| Compound | Space group | Method | D$_{calc}$ [g/cm³] |
|---|---|---|---|
| trigonal Mo$_{2}$S$_{4}$Te$_{2}$W | P3m1 | r2SCAN+rVV10 | 6.69 |
| hexagonal MnOSe$_{6}$Y$_{4}$ | P6$_{3}$mc | r²SCAN | 5.71 |